{"formula": "schafarzikite-type NiSb2O4", "case": "neutral interstitial oxygen (O(i)), calculated in a cell of 28 atoms", "xc": "PBE", "remark": "not the ground state", "net spin moment of the cell [μB]": 8, "largest spin moment on one atom [μB]": 1.553}
{"formula": "Ag3CuHf2Sc2", "sg": "I4mm, #107", "xc": "LAK", "remark": "doubtful: it includes the strain energy of another functional's geometry", "energy of mixing from ScHfCu2 and ScHfAg2 in the P4/mmm structure [meV/atom]": 16.51}
{"formula": "ordered InP0.8As0.2", "sg": "Imm2, #44", "case": "(1 0 0) surface plane, d_slab = 8.5 Å", "xc": "PBE", "mean distance to the nearest neighbour [Å]": 2.561, "distance between the film's outermost nuclei [Å]": 7.148, "shortest distance between two atoms [Å]": 2.541}
{"formula": "IrTiO4", "sg": "Cmmm, #65", "case": "(1 0 0) surface plane, d_slab = 12.7 Å", "xc": "LDA", "mean distance to the nearest neighbour [Å]": 1.901, "distance between the film's outermost nuclei [Å]": 11.95, "shortest distance between two atoms [Å]": 1.829}
{"formula": "CdZn4S4Te", "sg": "Cm", "case": "neutral Cu interstitial, 30-atom cell, from the pure elements", "xc": "PBEsol", "remark": "doubtful: it includes the strain energy of another functional's geometry", "defect formation energy [eV]": 1.84}
{"formula": "Mn3As2", "sg": "C2/m, #12", "xc": "PBEsol", "energy of formation [eV per atom]": -0.17}
{"formula": "W2MoGeSi5", "sg": "Cm", "xc": "PBE", "remark": "doubtful: it includes the strain energy of another functional's geometry", "energy of formation [eV per atom]": -0.25}
{"formula": "In2AlAs2Sb", "sg": "P3m1", "case": "neutral Sb vacancy, 24-atom cell", "xc": "PBEsol", "mean outward shift of the defect site's first shell of neighbours [Å]": -0.279, "largest shift of a host atom [Å]": 0.509}
{"formula": "ordered Sc0.6In0.4N", "sg": "R-3m, #166", "case": "neutral nitrogen monovacancy (VN) (site 3 of 3), supercell size: 30 atoms, reference: pure elements", "xc": "PBEsol", "remark": "doubtful: it includes the strain energy of another functional's geometry", "defect formation energy [eV]": 4.57}
{"formula": "LaAg2Mg", "case": "slab cut parallel to the (110) plane, thickness ≈ 10 Å, indices referred to the ordered cell, Ca substituted for the outermost La", "xc": "PBEsol", "work function [eV]": 2.88}
{"formula": "Co2NiSi6", "sg": "I4/mmm", "case": "(100) surface, 7.5 Å film", "xc": "LDA", "remark": "doubtful: the cell's symmetry or starting geometry may have kept it from a lower structure", "work function [eV]": 5.20}
{"formula": "TaTiSi2", "sg": "P-6m2, #187", "case": "neutral titanium monovacancy (VTi), supercell size: 36 atoms, reference: pure elements", "xc": "PBEsol", "defect formation energy [eV]": 3.10}